First-principles data

* tetragonal SiS2 (space group I-42d): HSE06 computed electronic band gap 4.30 eV
* Zr$_{3}$S$_{3}$Se$_{2}$Te (space group P3m1), $\mathrm{Sc_{Zr}}$ (next to 6 S), 1 in 12: PET-MAD-S 1.6 (machine-learned potential) (remark: doubtful: it includes the strain energy of another functional's geometry) substitutional energy 0.44 eV
* Ti$_{5}$Se$_{4}$ (space group I4/m): r²SCAN average DOS within approximately ±0.2 eV of the Fermi level 0.718 states/eV per atom
* BaPd$_{3}$Ga$_{2}$ (space group P6/mmm), $\mathrm{Zn_{Pd}}$, 1 in 18: WC average DOS within approximately ±0.4 eV of the Fermi level 0.396 states/eV per atom
* Ti$_{2}$Fe$_{3}$Pt$_{4}$(001) surface (space group C2/m), 23.0 Å film: HSE06 magnetic moment 1.08 μ_B/atom
* Tl$_{5}$F$_{3}$Br$_{2}$ (space group C2/m), $\mathrm{S_{F}}$ (4-fold site), 1 in 9: PBEsol (remark: doubtful) net magnetic moment of the simulation cell (spin only) 0.500 μ_B, largest single-site spin moment (m$_{max}$) 0.149 μ_B
* Ag$_{5}$Al$_{3}$(100) surface (space group C2/m), 13.9 Å film: r²SCAN average DOS within approximately ±0.2 eV of the Fermi level 0.265 states/eV per atom
* Ti$_{4}$HF$_{7}$ (space group P$\bar{4}$3m): PBEsol formation energy from the elements -2.36 eV atom⁻¹
* Ti2Ni2AlBi (space group I-42d), (110) surface, 6.2 Å film: HSE06 (remark: doubtful: it includes the strain energy of another functional's geometry) surface energy γ 1.87 J m-2
* KLiS(100) surface (space group P4/nmm), 12.8 Å film: r²SCAN computed electronic band gap 3.04 eV
* Mo7RuN8 (space group P3m1), C substituting for N (site 4 of 4), 1 in 16: PET-MAD-S 1.6 (machine-learned potential) substitutional energy 1.07 eV
* SrGeS3 (space group Pm-3m): PBEsol cell volume per atom 21.5 Å3/atom
* L12 TaRh3 (space group Pm-3m), Sn substituting for Ta, 1 in 8: r²SCAN average DOS within approximately ±0.4 eV of the Fermi level 0.602 states/eV per atom
* InPd$_{4}$Bi$_{2}$Sb (space group Imm2): r²SCAN incompressibility 104 GPa
* NaCaNi4In4 (space group P-1): PET-OMat-S (machine-learned potential) shear sound speed (polycrystalline) 1.882 km/s, Debye temperature Θ$_{D}$ from the average sound velocity 230.0 K
* CdHg$_{5}$S$_{2}$Se$_{2}$Te$_{2}$ (space group C2): optB88-vdW (remark: doubtful: it includes the strain energy of another functional's geometry) enthalpy of mixing ΔH$_{mix}$ from the Imm2 end members Cd$_{3}$SSeTe and Hg$_{3}$SSeTe -6.684 meV/atom